Formula; Symmetry; Case; Functional; Remark; Result
HfSiCSn; Pmm2; -; DFT-PBE; -; "density of states within about 0.2 eV of the Fermi level 0.729 states/eV per atom; mean Fermi velocity 3.213 10⁵ m/s"
LaAu; Cmcm; at 0.5 GPa; DFT-PBE; -; "density of states within about 0.2 eV of the Fermi level 0.720 states/eV per atom; mean Fermi velocity 4.412 10⁵ m/s"
Au₃Cu₃Bi₂; Amm2; on the lattice of Au3Cu3Sn2; DFT (LDA); -; density of states within about 0.2 eV of the Fermi level 0.312 states/eV per atom
Ga₃AlN₂As₂; Cmm2; +1% biaxial strain in the (001) plane, other dimensions held; DFT (LDA); -; density of states within about 0.2 eV of the Fermi level 0.126 states/eV per atom
ZrTiVN; P-6m2; -2% biaxial strain in the (0001) plane; vdW-DF2; -; "density of states within about 0.2 eV of the Fermi level 1.141 states/eV per atom; energy relative to the unstrained cell 12.69 meV/atom; mean in-plane stress, positive in tension -6.679 GPa"
MnFePd₃Co₃; P2/m; +1.5% biaxial strain in the (010) plane; DFT-PBEsol; -; "density of states within about 0.2 eV of the Fermi level 0.947 states/eV per atom; spin polarisation near the Fermi level -49.96 %; largest spin moment on one atom 3.282 μB; energy relative to the unstrained cell 3.153 meV/atom; mean in-plane stress, positive in tension 2.626 GPa"
B2 YZn; Pm-3m; -; DFT-PBEsol; -; "density of states within about 0.2 eV of the Fermi level 1.135 states/eV per atom; mean Fermi velocity 2.933 10⁵ m/s"
AuCd₃; Pm-3m; +0.8% biaxial strain in the (001) plane; vdW-DF-cx; -; density of states within about 0.2 eV of the Fermi level 0.288 states/eV per atom
LuHfNbAl; Pmm2; -; DFT-PBE; -; "density of states within about 0.2 eV of the Fermi level 1.281 states/eV per atom; mean Fermi velocity 2.560 10⁵ m/s"
HfZr₂Nb₂N₅; R3m; -0.8% biaxial strain in the (0001) plane; DFT-PBE; -; "density of states within about 0.2 eV of the Fermi level 0.353 states/eV per atom; energy relative to the unstrained cell 1.853 meV/atom; mean in-plane stress, positive in tension -3.453 GPa"
HfPtSe₂Te₂; P2/m; at 1.5 GPa; DFT-PBE; doubtful; density of states within about 0.2 eV of the Fermi level 0.262 states/eV per atom
MoAg; Cmme; -; DFT-PBE; -; "density of states within about 0.2 eV of the Fermi level 0.609 states/eV per atom; mean Fermi velocity 5.621 10⁵ m/s"
FeNiB₂; Pmc2₁; +2.25% biaxial strain in the (001) plane, other dimensions held; revPBE; doubtful; density of states within about 0.2 eV of the Fermi level 0.202 states/eV per atom
TiMo; Cmmm; -0.8% uniaxial strain along [010]; DFT-PBE; -; "density of states within about 0.2 eV of the Fermi level 1.250 states/eV per atom; mean Fermi velocity 4.323 10⁵ m/s; energy relative to the unstrained cell 0.665 meV/atom; uniaxial stress, positive in tension -1.072 GPa"
AuCuSn2; Pmma; +1.5% uniaxial strain along [010]; PBE+rVV10L; -; density of states within about 0.2 eV of the Fermi level 0.367 states/eV per atom
Ti₃VAl₂C₂; P3m1; -1% biaxial strain in the (0001) plane; DFT (LDA); -; density of states within about 0.2 eV of the Fermi level 0.408 states/eV per atom
TiGe; P6₃/mmc; -; DFT (LDA); -; density of states within about 0.2 eV of the Fermi level 0.265 states/eV per atom
YGa₂; P6/mmm; -; DFT-PBE; -; "density of states within about 0.2 eV of the Fermi level 0.441 states/eV per atom; mean Fermi velocity 6.166 10⁵ m/s"
Ni₂InSb; Pmn2₁; -4.5% uniaxial strain along [001], other dimensions held; DFT (r2SCAN); -; density of states within about 0.2 eV of the Fermi level 0.412 states/eV per atom
HgPbSe₂; P4/mmm; on the lattice of HgPbS2; PBE+D3(BJ); -; "density of states within about 0.2 eV of the Fermi level 0.219 states/eV per atom; mean Fermi velocity 8.138 10⁵ m/s"
CoNiSi₂; P2₁; -3% uniaxial strain along [100], other dimensions held; revPBE; -; density of states within about 0.2 eV of the Fermi level 0.387 states/eV per atom
NiAs-type MoN; P63/mmc; +3% uniaxial strain along [11-20]; vdW-DF-cx; -; "density of states within about 0.2 eV of the Fermi level 0.477 states/eV per atom; mean Fermi velocity 6.768 10⁵ m/s"
Mn₂NCl; P3m1; -; AM05; -; "density of states within about 0.2 eV of the Fermi level 0.801 states/eV per atom; mean Fermi velocity 1.887 10⁵ m/s; spin polarisation near the Fermi level 60.53 %; largest spin moment on one atom 2.944 μB"
Ir3Si; Pm-3m; on the lattice of Ni3Si; DFT-PBE; -; "density of states within about 0.2 eV of the Fermi level 0.687 states/eV per atom; mean Fermi velocity 3.925 10⁵ m/s; shear modulus (Hill average) 345.4 GPa; Young's modulus (Hill average) 923.6 GPa; elastic constant C11 1225 GPa; elastic constant C12 803.7 GPa"
HfZrCrN₃; I4mm; -; DFT (r2SCAN); -; "density of states within about 0.2 eV of the Fermi level 0.262 states/eV per atom; spin polarisation near the Fermi level 5.99 %; largest spin moment on one atom 3.038 μB"
Zn₃SnTe₄; P4/mmm; -; revPBE; -; density of states within about 0.2 eV of the Fermi level 0.303 states/eV per atom
ZrRuSi; P-62m; +3% biaxial strain in the (11-20) plane; DFT (LDA); -; density of states within about 0.2 eV of the Fermi level 0.463 states/eV per atom
CeLaFe₂Ge₂; P4mm; on the lattice of CeLaFe2Si2; DFT-PBEsol; doubtful; density of states within about 0.2 eV of the Fermi level 0.838 states/eV per atom
InGaAl₂Se₆; P-3m1; -; vdW-DF-cx; -; density of states within about 0.2 eV of the Fermi level 0.367 states/eV per atom
Ti2Ag; I4/mmm; on the lattice of Zr2Ag; DFT-PBEsol; doubtful; density of states within about 0.2 eV of the Fermi level 0.660 states/eV per atom
BaSrCoNiO5; Pmmm; -3% biaxial strain in the (100) plane; DFT-PBE; -; "density of states within about 0.2 eV of the Fermi level 0.736 states/eV per atom; spin polarisation near the Fermi level -77.41 %; largest spin moment on one atom 2.284 μB; energy relative to the unstrained cell 14.72 meV/atom; mean in-plane stress, positive in tension -6.143 GPa"
Fe₂Co₄InAl; R-3m; +3.6% biaxial strain in the (0001) plane; DFT-PBEsol; doubtful; "density of states within about 0.2 eV of the Fermi level 0.310 states/eV per atom; spin polarisation near the Fermi level 39.35 %"